Calculated properties

an isolated pair of neutral Cr and Pt atoms, lowest electronic state found, head-on collision, by centre-of-mass energy
functional: scalar-relativistic ωB97M-V
remark: not checked against measurements; lacks spin-orbit coupling, which matters here
distance of closest approach (at 1 eV): 1.781 Å
distance of closest approach (at 3 eV): 1.691 Å
distance of closest approach (at 10 eV): 1.522 Å
distance of closest approach (at 30 eV): 1.315 Å
distance of closest approach (at 100 eV): 1.074 Å

hydroxylated monoclinic ZrO2(-111), with 4.5 bridging OH per nm², C atom (bonded to 3 H and C) of intact adsorbed EtOH, coverage 0.75 per nm²
functional: r2SCAN ΔSCF on r2SCAN+rVV10 geometries
remark: not checked against measurements; a bond of the surface opens
core-level C 1s binding-energy shift (relative to C bonded to 3 H and C in gaseous EtOH): -0.64 eV
initial-state part of the C 1s shift (relative to C bonded to 3 H and C in gaseous EtOH): 0.47 eV
final-state (screening) part of the C 1s shift (relative to C bonded to 3 H and C in gaseous EtOH): -1.11 eV